DFT results

Calculations on Gd₄Zn₃Si₅ in P6̄m2 with PBE+U yield a lattice constant a of 4.128 Å and a lattice constant c of 16.25 Å.
Calculations on TaSbO5 in P1 (P1 order with 67% unlike pairs) with DFT (r2SCAN) yield an electron effective mass of 0.53 m_e.
Calculations on HfWO₅ in Pm (biaxial ε∥ = -1.5%, (100) plane) with SevenNet-0 (machine-learned potential) yield a volume of 14.0 Å³/atom.
With LAK, we obtain for NaCl-type SrS (uniaxial strain ∥ [001]: +2%) (remark: doubtful) an electron effective mass of 0.44 m_e.
Calculations on CsBiMo₂O₈ in P3̄m1 (in the unit cell of CsInMo₂O₈) with DFT (r2SCAN) yield a mean distance to the nearest neighbour of 1.911 Å and a mean distance from the Bi site to its 6 nearest neighbours of 2.295 Å.
Calculations on Cs₂SrCo₂F₈ in R3̄m with DFT (r2SCAN) yield a largest spin moment on one atom of 2.700 μB.
Calculations on Au₂PbPSb in Amm2 (uniaxial strain ∥ [010]: +1.2%) with DFT (PBEsol) yield a density of states within about 0.2 eV of the Fermi level of 0.359 states/eV per atom, an energy relative to the unstrained cell of 0.803 meV/atom and a uniaxial stress, positive in tension of 0.812 GPa.
With DFT (PBE), we obtain for TaNbV₃Mn in R3m ((0001) biaxial strain, ε∥ = +2%, ε⊥ = 0) a calculated band gap of 0.00 eV.